Simulation summary

With HSE, we obtain for the N_C-Mg_Si complex in 4H-SiC (lowest-energy configuration for each charge state) (remark: not checked against measurements) a lowest principal value of the elastic dipole tensor for q = -1, E_F = E_VBM (positive = expansive) of 5.1 eV, an intermediate principal value of the elastic dipole tensor (positive = expansive) for charge state -1, Fermi level at the VBM of 6.1 eV and an elastic dipole tensor, max. principal value (q = -1, E_F at VBM, > 0 for expansion) of 8.0 eV.
Calculations on a Na_Mg center in cubic ordered Mg0.125Zn0.875Se (F-43m, cubic) (ordered alloy) with r²SCAN yield a N_unpaired (q = 0) of 1 and a N_unpaired (q = -1) of 0.0.